DFT results

Li₃LaBi₂ [P3̄m1, #164] by LC-ωPBE => lowest optical phonon at the zone centre (negative if imaginary) 68.87 cm⁻¹
BaSrO₄ [Cmmm, #65], +1% isotropic strain within the (100) plane by BEEF-vdW => volume 16.4 Å³/atom
BaCuCrAs2 [I-4m2] by r²SCAN+rVV10 => magnetic moment 0.60 μB/atom
CsAg₂RhF₆ [R3̄, #148] by PET-MAD-S 1.6+D3(BJ) (machine-learned potential) => elastic constant C44 10.21 GPa, Poisson's ratio (Hill average) 0.398, longitudinal speed of sound in a polycrystal 3.107 km/s, transverse speed of sound in a polycrystal 1.281 km/s, elastic Debye temperature 166.4 K
Hf2ZrRuN4 [P4mm] by GGA-PBEsol => formation energy -1.32 eV/atom
ZrTi₂AgN [P4/mmm, #123], -1% uniaxial strain parallel to [110] by PBEsol+DMFT => calculated band gap 0.00 eV
IrRhZnSn [F4̄3m, #216] by HSE06 hybrid DFT => calculated band gap 0.00 eV
AsFCl₂ [Cm, #8], under 4.5 GPa by SevenNet-0+D3(BJ) (machine-learned potential) => volume 19.2 Å³/atom
GaAl₂P₃ [P3m1, #156], -3.6% isotropic strain within the (0001) plane by GFN1-xTB (tight binding) => energy relative to the unstrained cell 28.66 meV/atom, mean in-plane stress, positive in tension -6.345 GPa
BClBrI [P21/m] by HSE06+D3 => calculated smallest direct gap 4.707 eV
HfCuNi [I4mm, #107] by r2SCAN meta-GGA => calculated band gap 0.00 eV
Sc₂HfAu [P4/mmm, #123] by r2SCAN meta-GGA => volume 21.4 Å³/atom
Mn₂NiMoO₆ [R3, #146] by MACE-MPA-0 (machine-learned potential) => volume 11.4 Å³/atom
trimagnesium dinitride [P6₃/mmc, #194], +1% isotropic strain within the (0001) plane by PET-MAD-S 1.6 (machine-learned potential) => energy relative to the unstrained cell 2.308 meV/atom, mean in-plane stress, positive in tension 2.921 GPa
La₂InTe [Cmcm, #63] by PET-MAD-S 1.6 (machine-learned potential) => volume 33.0 Å³/atom
In₂Al₂GaP₄As [Imm2, #44] by GGA-PBEsol => formation energy -0.37 eV/atom